Calculated properties

- Ti2Ir6B [P4/mmm], Ru substituting for Ir (13-fold site), 1 in 24: HSE DOS near EF (about ±0.4 eV) 0.261 states/eV per atom
- cubic TiRhCo₄ [F4̄3m], neutral Rh-site vacancy, supercell of 24 atoms: optPBE-vdW (remark: doubtful) DOS near EF (about ±0.4 eV) 1.322 states/eV per atom, spin polarization ratio near the Fermi energy -55.24 %, total magnetic moment per cell 22.98 μ_B, highest spin moment of any atom 1.515 μ_B
- cubic Li₂NiIn [F4̄3m], Co-on-Ni substitution, with 12.5% cobalt: GGA-PBEsol DOS near EF (about ±0.4 eV) 0.489 states/eV per atom, spin polarization ratio near the Fermi energy -1.16 %, total magnetic moment per cell 0.130 μ_B, highest spin moment of any atom 0.109 μ_B
- ZrMn6AlSn5 [P-6m2], In substituting for Sn (site 3 of 4), 1 in 15: BEEF-vdW DOS near EF (about ±0.4 eV) 0.631 states/eV per atom, spin polarization ratio near the Fermi energy 0.29 %, highest spin moment of any atom 2.249 μ_B